Computed values

| Formula | Space group | Case | Theory | Remark | Result | measured |
|---|---|---|---|---|---|---|
| PtGe | P3m1, trigonal | - | LAK | - | density of states within about 0.2 eV of the Fermi level 0.500 states/eV per atom | - |
| ilmenite-type SnTiO3 | R-3 | - | r²SCAN | - | volume 16.1 Å³ per atom | - |
| ZnCo | Pm-3m, cubic | - | MACE-MPA-0 (machine-learned potential) | - | volume 12.1 Å³ per atom | - |
| Cu4HfTe4 | I-42m | - | B3PW91 | - | volume 25.3 Å³ per atom | - |
| VTaNb | Imma, orthorhombic | - | HSE06 | - | lowest optical phonon at the zone centre (negative if imaginary) 103.0 cm⁻¹ | - |
| AlNi | P3m1, trigonal | - | rSCAN | - | formation energy -0.25 eV per atom | AlNi (Pm-3m): formation enthalpy -118 kJ/mol |
| K4H2SeSI2 | Pm, monoclinic | - | r²SCAN | - | static dielectric constant 5.7 | - |
| ordered BaSe0.25Te0.75 | Cmmm, orthorhombic | (001) biaxial strain, ε = -1.6% | PBEsol | - | lowest optical phonon at the zone centre (negative if imaginary) 39.39 cm⁻¹; mean electronic relative permittivity 6.206; long-wavelength refractive index (mean over directions) 2.491 | - |
| ScPdCuSn | F-43m | - | LDA | - | density of states within about 0.2 eV of the Fermi level 0.366 states/eV per atom; mean Fermi velocity 5.453 10⁵ m/s | - |
| Cd3BeTe2Se2 | Cmm2, orthorhombic | - | PBEsol | - | electron effective mass 0.10 electron masses | - |
| AuAg3Ca4Sb4 | Imm2, orthorhombic | - | r²SCAN | - | lowest optical phonon at the zone centre (negative if imaginary) -42.88 cm⁻¹ | - |
| Cd2BeO3 | Imm2, orthorhombic | (001) biaxial strain, ε = -1.6% | HSE06 | - | volume 12.2 Å³ per atom | - |
| BaFr2Cl4 | I4/mmm, tetragonal | - | PBEsol | without LO-TO splitting | highest zone-center phonon 227 cm⁻¹ | - |
| Ti2NbIn | Fm-3m | - | r2SCAN+D3(BJ) | - | volume 17.6 Å³ per atom | - |
| NiAs-type MgS | - | - | PBEsol | - | static dielectric constant 13.6 | MgS (rock salt, Fm-3m): static permittivity 11 |
| Al3GaB2Sb6 | P3m1, trigonal | - | r2SCAN0 | - | calculated band gap 0.87 eV | - |
| PdLa2Mg2 | I4/mmm, tetragonal | - | OFR2 | - | calculated band gap 0.00 eV | - |
| Nb7Pt | I4/mmm | - | HSE06 | - | formation energy -0.24 eV per atom | - |
| B3 BeSe | - | (001) biaxial strain, ε = +1.5% | r²SCAN | - | calculated smallest direct gap 4.782 eV | unstrained BeSe (zincblende, F-43m): smallest direct gap 5.5 eV (direct gap at zone centre) |
| ThSrBr6 | R-3, rhombohedral | (0001) plane strained biaxially by +2%, remaining dimensions unchanged | B1WC | - | calculated smallest direct gap 5.553 eV | - |
| Sc3AsS2Se4 | Cm | +2.25% uniaxial strain along [010] | HSE06+D3(BJ) | - | calculated band gap 1.38 eV | - |
| MoSiGe | P3212, trigonal | - | AM05 | - | volume 13.9 Å³ per atom | - |
| hexagonal perovskite Ta4Ba5O15 | - | -1.6% uniaxial strain parallel to [1-100] | HSE06 | - | lowest optical phonon at the zone centre (negative if imaginary) 59.63 cm⁻¹ | - |
| A15 AuNb3 | - | (111) biaxial strain, ε = +3% | LDA | - | density of states within about 0.2 eV of the Fermi level 1.340 states/eV per atom; energy relative to the unstrained cell 19.21 meV/atom; mean in-plane stress, positive in tension 6.008 GPa | - |